{"formula": "Li2HgP4O12", "sg": "P21/c", "xc": "r2SCAN", "distance to the next valence band [eV]": 0.00}